DFT results

## non-crystalline InGaZnO4, O atom (bonded to 3 In and 1 Ga; 3.79 Å from the defect) at interstitial H (charge -1; as a hydroxyl; nearest metals Ga at 2.3 Å, In at 2.8 Å, In at 2.9 Å, In at 3.2 Å and In at 3.3 Å)
LAK on r2SCAN geometries results
remark: such values missed their lab check; a learned potential made the glass; it may ionize in a larger cell; metals trap two of the electrons, and in HSE06 such forms are almost never as stable as charge +1
¹⁷O quadrupolar coupling constant C_Q: 1.73 MHz